| Compound | Symmetry | Theory | Average distance from Pt to its 5 nearest neighbors [angstrom] | Average distance from Au to its 5 nearest neighbors [angstrom] |
|---|---|---|---|---|
| Au3PtLa4Ge8 | Cm, monoclinic | r²SCAN | 2.504 | 2.599 |